Simulation summary

With harmonic transition-state theory on rev-vdW-DF2, we obtain for acac* + CH3OH* → Hacac* + CH3O* on Ir(100) (Hacac: acetylacetone (enol), acac: acetylacetonate) (remark: this method missed its lab check on barriers; close to its periodic image, so may depend on the cell's size) a log10 of the forward rate constant in s⁻¹ (200 °C, per site at unit coverages) of 7.9, a log10 of the forward rate constant in s⁻¹ (300 °C, per site at unit coverages) of 8.5, a log10 of the forward rate constant in s⁻¹ (400 °C, per site at unit coverages) of 8.9 and a log10 of the backward rate constant in s⁻¹ (300 °C, per site at unit coverages) of 6.6.

Calculations on the dissociation of adsorbed Mo(N(CH3)2)4 into adsorbed Mo(N(CH3)2)3 and adsorbed N(CH3)2 on Mo(321) carrying 5.4 Al atoms per nm² (1.67 nm² surface supercell) with harmonic transition-state theory on rev-vdW-DF2 (remark: this method missed its lab check on clean surfaces' barriers; may be too fast, as any rise to the separated fragments isn't counted) yield a log10 of the forward rate constant in s⁻¹ (200 °C) of 11.8, a log10 of the forward rate constant in s⁻¹ (300 °C) of 12.1, a log10 of the forward rate constant in s⁻¹ (400 °C) of 12.3 and a log10 of the reaction probability per collision from the gas (300 °C) of 0.0.

With harmonic transition-state theory on r²SCAN+rVV10//rev-vdW-DF2, we obtain for the decomposition of surface-bound CHNH to surface-bound CH and NH on aluminum-terminated Ni2Al3(10-11) (remark: the same calculation in rev-vdW-DF2 missed its lab check on barriers) a log10 of the forward rate constant in s⁻¹ (200 °C) of -1.1, a log10 of the forward rate constant in s⁻¹ (300 °C) of 1.5, a log10 of the forward rate constant in s⁻¹ (400 °C) of 3.4 and a log10 of the backward rate constant in s⁻¹ (300 °C, per site at unit coverages) of -12.5.

Calculations on CH3C(O)2CHC(CH3)O(ads) → CH3C(O)2CHC(CH2)O(ads) + H(ads) on the Rh(100) surface with harmonic transition-state theory on rev-vdW-DF2 (remark: this method missed its lab check on barriers) yield a log10 of the forward rate constant in s⁻¹ (200 °C) of 11.6, a log10 of the forward rate constant in s⁻¹ (300 °C) of 11.7, a log10 of the forward rate constant in s⁻¹ (400 °C) of 11.8 and a log10 of the backward rate constant in s⁻¹ (300 °C, per site at unit coverages) of 6.6.